First-principles data

## Li₅Cu₃Ti₃GeO₁₂ [P1̄]
r2SCAN+U results
crystallographic density D_x: 4.44 g/cm3
decomposition energy ΔE_d (compound minus competing phases): 10 meV atom⁻¹

## Re3Cu3As4 [R-3]
r2SCAN results
crystallographic density D_x: 10.96 g/cm3
decomposition energy ΔE_d (compound minus competing phases): 98 meV atom⁻¹
cohesive energy per atom: 4.55 eV/atom

## Nb₅CoAl₂ [I4/mcm]
PBEsol results
crystallographic density D_x: 7.37 g/cm3
decomposition energy ΔE_d (compound minus competing phases): 79 meV atom⁻¹
electronic DOS g(E_F): 0.92 per eV per atom

## BaLa₅In₂ [P4/mmm]
PBEsol results
crystallographic density D_x: 6.93 g/cm3
decomposition energy ΔE_d (compound minus competing phases): 62 meV atom⁻¹
electronic DOS g(E_F): 1.14 per eV per atom

## Cu₃ZrO₄ [C2/m]
r2SCAN+U results
crystallographic density D_x: 5.47 g/cm3
decomposition energy ΔE_d (compound minus competing phases): 95 meV atom⁻¹

## antifluorite beryllium carbide
r2SCAN+rVV10 results
crystallographic density D_x: 2.48 g/cm3
decomposition energy ΔE_d (compound minus competing phases): -297 meV atom⁻¹
cohesive energy per atom: 5.46 eV/atom
lab value: density 2.43 g/cm³ (antifluorite), cohesive energy 5.12 eV per atom (cubic, atomization energy from thermochemical data at 298 K)

## Y2Ge2O7 [C2/m]
r2SCAN results
crystallographic density D_x: 4.66 g/cm3
decomposition energy ΔE_d (compound minus competing phases): 23 meV atom⁻¹
cohesive energy per atom: 6.09 eV/atom

## Hf₂Ta₂O₉ [P2/m]
r2SCAN results
crystallographic density D_x: 7.91 g/cm3
decomposition energy ΔE_d (compound minus competing phases): 24 meV atom⁻¹
cohesive energy per atom: 7.56 eV/atom

## PtSnO₄ [P2/c]
r2SCAN results
crystallographic density D_x: 9.20 g/cm3
decomposition energy ΔE_d (compound minus competing phases): 60 meV atom⁻¹
cohesive energy per atom: 4.57 eV/atom

## ordered Mg₀.₅Hg₀.₁₂₅Cd₀.₃₇₅ [I4/mmm]
r2SCAN results
crystallographic density D_x: 6.36 g/cm3
decomposition energy ΔE_d (compound minus competing phases): 16 meV atom⁻¹
cohesive energy per atom: 1.44 eV/atom
electronic DOS g(E_F): 0.31 per eV per atom

## Be₃BAs₄ [I4̄2m]
r2SCAN results
crystallographic density D_x: 4.33 g/cm3
decomposition energy ΔE_d (compound minus competing phases): 240 meV atom⁻¹
cohesive energy per atom: 3.60 eV/atom
electronic DOS g(E_F): 0.38 per eV per atom

## Zr₅AlSi₂N [C2/c]
r2SCAN results
crystallographic density D_x: 5.85 g/cm3
decomposition energy ΔE_d (compound minus competing phases): 41 meV atom⁻¹
cohesive energy per atom: 6.17 eV/atom
electronic DOS g(E_F): 0.40 per eV per atom

## Sc₅MgRe₄ [P4/mmm]
PBEsol results
crystallographic density D_x: 9.16 g/cm3
electronic DOS g(E_F): 1.12 per eV per atom

## ordered In₀.₄Al₀.₆Sb [Cmc2₁]
r2SCAN+rVV10 results
crystallographic density D_x: 4.90 g/cm3
decomposition energy ΔE_d (compound minus competing phases): 8 meV atom⁻¹
cohesive energy per atom: 3.27 eV/atom

## Sc₄Mo₅C₉ [P6̄m2]
r2SCAN results
crystallographic density D_x: 6.45 g/cm3
decomposition energy ΔE_d (compound minus competing phases): 10 meV atom⁻¹
electronic DOS g(E_F): 0.36 per eV per atom

## Rh₃SbS₆ [R3]
r2SCAN results
crystallographic density D_x: 5.69 g/cm3
decomposition energy ΔE_d (compound minus competing phases): 123 meV atom⁻¹
cohesive energy per atom: 4.10 eV/atom
electronic DOS g(E_F): 0.27 per eV per atom

## CaPbCu₂SnTe₄ [P1]
r2SCAN+rVV10 results
crystallographic density D_x: 6.32 g/cm3
decomposition energy ΔE_d (compound minus competing phases): 53 meV atom⁻¹
cohesive energy per atom: 3.56 eV/atom

## YSc₂N₃ [P3̄m1]
r2SCAN results
crystallographic density D_x: 4.91 g/cm3
decomposition energy ΔE_d (compound minus competing phases): 54 meV atom⁻¹
cohesive energy per atom: 6.48 eV/atom

## MgHg2 [I4/mmm]
r2SCAN results
crystallographic density D_x: 10.84 g/cm3
cohesive energy per atom: 1.01 eV/atom
electronic DOS g(E_F): 0.253 per eV per atom

## Rh₂Te₅ [P1̄]
r2SCAN+rVV10 results
crystallographic density D_x: 8.22 g/cm3
decomposition energy ΔE_d (compound minus competing phases): 16 meV atom⁻¹
cohesive energy per atom: 3.86 eV/atom
electronic DOS g(E_F): 0.44 per eV per atom
lab value: Rh2Te5 (phase not stated): density 8.43 g/cm³

## InGaN2 [Pmc21]
r2SCAN+rVV10 results
crystallographic density D_x: 6.66 g/cm3
decomposition energy ΔE_d (compound minus competing phases): 31 meV atom⁻¹
cohesive energy per atom: 4.22 eV/atom

## Ta₇W [Im3̄m]
r2SCAN results
crystallographic density D_x: 17.03 g/cm3
decomposition energy ΔE_d (compound minus competing phases): 22 meV atom⁻¹
cohesive energy per atom: 7.97 eV/atom
electronic DOS g(E_F): 1.11 per eV per atom

## LaSb9As [P4/nmm]
r2SCAN+rVV10 results
crystallographic density D_x: 6.92 g/cm3
decomposition energy ΔE_d (compound minus competing phases): 78 meV atom⁻¹
cohesive energy per atom: 3.20 eV/atom
electronic DOS g(E_F): 0.46 per eV per atom

## AgPdO₃ [Cmmm]
r2SCAN results
crystallographic density D_x: 7.40 g/cm3
cohesive energy per atom: 3.46 eV/atom
electronic DOS g(E_F): 0.411 per eV per atom